Simulation summary

compound & space group & case & method & result \\
\hline
GdAu$_{2}$Mg & #225 & fixed GdAu$_{2}$Li cell & DFT-r2SCAN & DOS near E$_{F}$ (about ±0.2 eV) 0.569 states/eV per atom; Fermi velocity averaged over the Fermi surface 7.018 10⁵ m/s; spin polarization around the Fermi energy -0.10 %; polycrystalline shear modulus in the Voigt-Reuss-Hill approximation 10.99 GPa; VRH Young's modulus 31.79 GPa; elastic stiffness constant C$_{11}$ 130.2 GPa \\
In2CN2O2 & P63/mmc & - & WC & theoretical electronic band gap 2.01 eV \\
CoNi$_{2}$Rh$_{3}$Al$_{6}$ & #6 & - & MACE-MPA-0 (machine-learned potential) & K$_{0}$ 187 GPa \\
Rb$_{2}$K$_{2}$AgAuP$_{2}$ & #6 & - & PET-MAD-S 1.6 (machine-learned potential) & enthalpy of formation -0.51 eV/atom \\
CoPd2Ni9 & I4/mmm & I4/mmm order with 56% unlike pairs & DFT-PBEsol & theoretical electronic band gap 0.00 eV \\
SnZnGe$_{2}$O$_{6}$ & #146 & R3-ordered, unlike-pair fraction 42% & DFT-HSE06 & theoretical electronic band gap 3.85 eV \\
W2Nb2CN & P3m1 & - & DFT-HSE06 & DOS near E$_{F}$ (about ±0.2 eV) 0.366 states/eV per atom \\
Sr$_{6}$SnO$_{8}$ & #225 & - & SevenNet-0 (machine-learned potential) & enthalpy of formation -2.60 eV/atom \\
Pb3O4 & P42/mbc & -1% biaxial strain in the (100) plane & DFT-PBEsol & theoretical min. direct gap 1.261 eV \\
Al$_{4}$BAs$_{5}$ & #119 & - & DFT-r2SCAN & average electron effective mass 0.25 m_e \\
Ta$_{5}$W$_{3}$N$_{6}$ & #12 & - & DFT-r2SCAN & average distance from the W site to its 4 nearest neighbors 2.142 Å \\
Bi$_{2}$RuFeO$_{6}$ & #166 & - & DFT-PBEsol & DOS near E$_{F}$ (about ±0.2 eV) 0.336 states/eV per atom; spin polarization around the Fermi energy -93.97 %; highest spin magnetic moment among all atomic sites 3.716 μ_B \\